Computed values

ordered InSe0.5S0.5 in P3m1, ultrathin sheet, 1-layer-thick film by PBE+D3 (remark: doubtful) → ionization potential 6.26 eV
BiBr (bismuth(I) bromide) in C2/m by PBE+D3(BJ) → volume 34.4 Å³/atom
Nb2CN in Pmm2 by r2SCAN → density of states within about 0.4 eV of the Fermi level 0.503 states/eV per atom
NbCs3O8 in I-42m, neutral vacancy on the Cs sublattice (8-fold site), supercell of 48 atoms by HSE06 → calculated widest gap near the Fermi level 4.097 eV, calculated gap between filled and empty levels 0.000 eV, net spin moment of the cell 1 μB, largest spin moment on one atom 0.100 μB
AlWMo in I4mm, (100) surface, 8.1 Å film by LDA+SOC → density of states within about 0.2 eV of the Fermi level 0.823 states/eV per atom
Ge2CrWTe6, ultrathin sheet by revPBE → magnetic moment 0.52 μB/atom
InBi2SbTe6 in Pm, ultrathin sheet, 2L by PBE+D3(BJ) (remark: doubtful) → ionization potential 5.16 eV
3R-niobium(IV) sulfide in R3m by PBE+D3(BJ) → formation energy -1.17 eV/atom [lab value: NbS2 (phase not stated): formation enthalpy = -356 kJ/mol (298.15 K)]